First-principles data

GGA-PBEsol run on ZnMg4SeTe4 (space group Imm2) finished: volume = 31 Å³ per atom
r2SCAN+D3(BJ) run on As2Se3S (space group Cm) finished: formation energy = -0.1 eV per atom
GGA-PBEsol run on Sc-Pt-Co-Ga compound Sc4PtCo2Ga (space group R-3m) finished: volume = 16 Å³ per atom
GGA-PBEsol run on LiHfIrGe (space group F-43m) finished: mean electron effective mass = 0.39 electron masses
r2SCAN meta-GGA run on zinc-blende CdS (space group F-43m) (remark: doubtful: it includes the strain energy of another functional's geometry) finished: energy relative to the P3m1 structure = 0.04 meV/atom
GGA-PBEsol run on gallium tantalum oxide GaTaO4 (space group Cmmm) finished: transverse speed of sound in a polycrystal = 3.565 km/s, elastic Debye temperature = 533.9 K
r2SCAN+SOC run on Mn-Zn compound MnZn (space group P4/mmm), keeping the MnAl lattice finished: density of states within about 0.2 eV of the Fermi level = 0.634 states/eV per atom, largest spin moment on one atom = 3.614 μB, largest orbital moment on one atom, in size = 0.001 μB [measured: unstrained Mn0.50Zn0.50 (alloy, β1, CsCl type, Pm-3m): ordered moment 3.4 μB (for Mn, canted, total Mn moment, neutron diffraction)]
rVV10 run on Fe2Te (space group Cmcm) finished: spin polarisation near the Fermi level = 5.07 %
MACE-MPA-0 (machine-learned potential) run on TiV2C2 (space group Immm) finished: volume = 11 Å³ per atom
r2SCAN meta-GGA run on Pb4SSe2Te (space group Fmmm) finished: density = 7.868 g/cm³, mean distance to the nearest neighbour = 3.036 Å
r2SCAN-L run on Pd-Ni-Cu-In compound PdNi2Cu2In (space group P3m1) finished: formation energy = 0.0 eV per atom
GGA-PBEsol run on cadmium zinc tin oxide CdZnSnO4 (space group Pmma), ε_[001] = -2%, uniaxial (remark: doubtful) finished: hole mass (harmonic mean over directions) = 3.022 m_e
HSEsol run on Sc-Os-Pd compound Sc2OsPd (space group P4/mmm), keeping the Sc2OsNi lattice finished: density of states within about 0.2 eV of the Fermi level = 0.223 states/eV per atom, shear modulus (Hill average) = 89.13 GPa, Young's modulus (Hill average) = 232.6 GPa, elastic constant C11 = 334.8 GPa, elastic constant C12 = 139.7 GPa, elastic constant C13 = 128.8 GPa
vdW-DF-cx run on Hf-Mn-Ga compound HfMn2Ga5 (space group I4/mmm), ferromagnetic order finished: density of states within about 0.4 eV of the Fermi level = 0.435 states/eV per atom, spin polarisation near the Fermi level = -9.52 %, largest spin moment on one atom = 2.551 μB
DFT-LDA run on Mn-Ni compound Mn5Ni (space group P4/mmm) (remark: doubtful) finished: net magnetic moment = 0.0 μB per atom
SevenNet-0 (machine-learned potential) run on Sr2Y2O4IBr (space group P4mm) finished: volume = 22 Å³ per atom
r2SCAN meta-GGA run on kyanite (Al2SiO5), -2.4% [100] uniaxial strain, lateral dimensions fixed finished: mean distance to the nearest neighbour = 1.712 Å, shortest distance from O to its first shell of neighbours = 1.616 Å, longest distance from O to its first shell of neighbours = 1.969 Å
r2SCAN meta-GGA run on zirconium titanium selenide Zr3TiSe4 (space group Fdd2), -0.8% equibiaxial strain in (100) finished: longest distance from Se to its first shell of neighbours = 2.770 Å, strain normal to the (100) plane = 0.937 %
r2SCAN meta-GGA run on Mo2As2P (space group Imm2), Imm2 configuration, 30% heteroatomic pairs finished: volume = 17 Å³ per atom
MACE-MPA-0 (machine-learned potential) run on V7Ru (space group I4/mmm) (remark: without LO-TO splitting) finished: highest zone-center phonon frequency = 279 cm⁻¹
r2SCAN+rVV10 run on tantalum tungsten selenide TaW3Se8 (space group P-6m2), -0.8% equibiaxial strain in (0001) finished: density of states within about 0.4 eV of the Fermi level = 0.208 states/eV per atom
GGA-PBEsol run on Ag-Li compound Ag5Li3 (space group P4/mmm), ε_biax = +1% in the (110) plane, all other strains zero finished: density of states within about 0.2 eV of the Fermi level = 0.341 states/eV per atom, energy relative to the unstrained cell = 0.677 meV/atom, mean in-plane stress, positive in tension = 0.904 GPa
PBEsol+SOC run on CmSi2 (space group I41/amd) finished: density of states within about 0.2 eV of the Fermi level = 0.682 states/eV per atom, largest spin moment on one atom = 6.057 μB, largest orbital moment on one atom, in size = 0.244 μB
HSE06 hybrid DFT run on cesium barium cadmium selenide Cs2BaCd2Se4 (space group C2/m) finished: theoretical smallest direct gap = 2.467 eV
r2SCAN meta-GGA run on TaNbO4 (space group R3m) finished: density of states within about 0.2 eV of the Fermi level = 0.881 states/eV per atom
HSE06 hybrid DFT run on cesium potassium palladium selenide CsKPdSe2 (space group Imm2) finished: mean electron effective mass = 0.66 electron masses
PET-OMat-S (machine-learned potential) run on tantalum boride TaB3 (space group R-3m) finished: bulk modulus = 267 GPa
GGA-PBEsol run on Hf-W-Mn compound HfWMn4 (space group F-43m) (remark: doubtful: the average over energy may be far from the value at the Fermi level itself, and can even change the other way) finished: density of states within about 0.2 eV of the Fermi level = 1.606 states/eV per atom
DFT-LDA run on CsTaAs2O8 (space group C2/m) finished: formation energy = -2.1 eV per atom
LC-ωPBE run on GaAl4As4Sb (space group Imm2), +1.5% biaxial strain in the (001) plane (remark: doubtful: the k-mesh, or the interpolation on it, may be too coarse) finished: theoretical band gap = 7.1 eV
SevenNet-l3i5 (machine-learned potential) run on W-Cr-Mn compound W2CrMn (space group Fm-3m) finished: bulk modulus = 262 GPa
SevenNet-l3i5 (machine-learned potential) run on Sc-Rh-Zn compound Sc5RhZn4 (space group P4/mmm) finished: formation energy = -0.5 eV per atom